We ran r2SCAN on cubic Be3ZnTe4 (space group #215) and found that its volume per atom is 24 Å³ per atom. When the (100) surface of tetragonal SrFeB (space group #129) (slab thickness = 5.5 Å) is calculated with r2SCAN (remark: doubtful: it includes the strain energy of another functional's geometry), the E_surf is 1.4 J/m^2. When the point defect Va_S× in rhombohedral ordered LaTe0.75S0.25 (space group #166) (simulation box of 32 atoms) is calculated with HSE06, the electronic density of states near the Fermi level (within about 0.4 eV) is 0.521 states/eV per atom. We ran HSE06 on the point defect Mg_Cu in trigonal LaCuCdAs2 (space group #156) (substitution level 1/6) and found that its ΔE_sub is -0.4 eV. When the (110) surface of tetragonal CaMgLa2 (space group #99) (slab thickness = 10.4 Å) is calculated with LDA, the workfunction is 3.0 eV. When the point defect Ir_Co (next to 4 Co, 4 Ru and 4 Ta) in tetragonal Ta2Ru3Co3 (space group #115) (substitution level 1/12) is calculated with r2SCAN, the ΔE_sub is -1.0 eV. When the point defect Va_K× in rhombohedral KCrSeTe (space group #160) (simulation box of 28 atoms) is calculated with r2SCAN, the mean outward NN displacement Δr around the defect is -0.009 Å and the largest host-atom relaxation distance is 0.125 Å. When the point defect Ga_Si in tetragonal Ag2ZnSiTe4 (space group #121) (substitution level 1/5) is calculated with PBEsol+D3(BJ) (remark: doubtful: it includes the strain energy of another functional's geometry), the ΔE_sub is -0.7 eV. When tetragonal Cs2GeF2Cl4 (space group #139) is calculated with SevenNet-l3i5 (machine-learned potential), the min. optical phonon freq. at Γ (imag. as negative) is -27.29 cm-1. We ran r²SCAN+rVV10 on the (10-11) surface of NiCu2Sn4 (space group R-3m) (10.8 Å film) and found that its workfunction is 4.5 eV. When the point defect Pb_Ti in orthorhombic CaTi2O4 (space group #63) (substitution level 1/12) is calculated with HSE06, the electronic density of states near the Fermi level (within about 0.4 eV) is 0.060 states/eV per atom. When a neutral H interstitial in In4GaAlAs6 (space group Pm) (24-atom cell, from the pure elements) is calculated with r²SCAN+D4 (remark: doubtful: it includes the strain energy of another functional's geometry), the E_form is 1.4 eV. When rhombohedral Cs3K2AuAs2 (space group #166) is calculated with PET-MAD-S 1.6 (machine-learned potential), the G_VRH is 9.82 GPa, the Hill-averaged Young's modulus is 25.13 GPa, the C11 is 34.48 GPa, the C12 is 12.20 GPa, the C13 is 6.74 GPa and the C33 is 51.75 GPa. When the (100) surface of Y2CuSe (space group Cmcm) (15.4 Å film) is calculated with r²SCAN+D3(BJ), the electronic density of states near the Fermi level (within about 0.2 eV) is 0.699 states/eV per atom. We ran PBEsol on the (010) surface of monoclinic SrInClBr2 (space group #11) (slab thickness = 7.1 Å) and found that its ionization energy is 5.4 eV. We ran BEEF-vdW on the (11-20) surface of YGaSe2 (space group R-3m) (8.1 Å film) and found that its electron affinity χ is 3.3 eV. When trigonal Co5Pt3Ni6 (space group #156) is calculated with r2SCAN, the electronic density of states near the Fermi level (within about 0.4 eV) is 0.999 states/eV per atom, the spin polarisation of the electronic states near the Fermi level is -69.91 % and the largest local magnetic moment (spin contribution) is 2.082 μ_B. When trigonal SrAl2Ge2O8 (space group #147) is calculated with MACE-MPA-0 (machine-learned potential), the formation energy is -2.6 eV/atom. We ran PBEsol on the point defect Pb_Ge in tetragonal Ti2TaGe (space group #123) (substitution level 1/8) and found that its electronic density of states near the Fermi level (within about 0.4 eV) is 0.816 states/eV per atom. When tetragonal Pd3Al (space group #127) is calculated with PET-OMat-S (machine-learned potential), the C44 is 65.87 GPa, the highest Γ-point phonon frequency of the simulation cell is 291.9 cm-1, the Poisson's ratio (Voigt–Reuss–Hill average) is 0.347, the longitudinal wave velocity of the polycrystalline aggregate is 4.873 km s⁻¹, the polycrystalline transverse sound velocity is 2.360 km s⁻¹ and the Debye temperature ΘD from the average sound velocity is 320.9 K. When the (010) surface of SrCaGa2 (space group Amm2) (8.5 Å film) is calculated with PBEsol, the workfunction is 2.8 eV. When the (11-20) surface of trigonal Rb2LiAlF6 (space group #164) (slab thickness = 8.8 Å) is calculated with HSE06, the electron affinity χ is 1.5 eV. We ran PBEsol on Zn substituting for Ag in a sheet of Ag2HfCl6 (1 in 8) and found that its ΔE_sub is 0.2 eV. We ran HISS on the (100) surface of B2NP (space group Pmn21) (12.9 Å film) and found that its calculated energy gap is 2.2 eV.